{"formula": "trigonal Cd5 Mg1 S4 Se2", "sg": "P3̄m1", "xc": "HISS", "volume per atom [Å³ per atom]": 20.5}